Simulation summary

Cs2KRbTe6 (Cm) was studied in vdW-DF-cx, where its conduction-band effective mass equals 0.64 m_e.

V5Al3 (I4/mmm) was studied in HISS, where its average DOS within approximately ±0.2 eV of the Fermi level equals 0.440 states/eV per atom.

Within GAM, a neutral Al-on-Ru antisite defect (site 2 of 2) in Ru2CoAl3 (P4/nmm) (24 atoms per supercell, pure elements as reference) (remark: doubtful: it includes the strain energy of another functional's geometry) is found to have a formation enthalpy of 0.4 eV.

The (10-10) facet of Ba2Pt3Zn6 (P-62m) (20.3 Å slab) was studied in hybrid DFT (HSE06), where its theoretical E_gap equals 0.0 eV.